DFT results

Task: estimate the r²SCAN result for Hf3Cu4Ge2 (space group P-62m).
Answer: average Hf vibrational frequency ω_av 117 cm-1, average Cu vibrational frequency ω_av 169 cm-1 and average Ge vibrational frequency ω_av 206 cm-1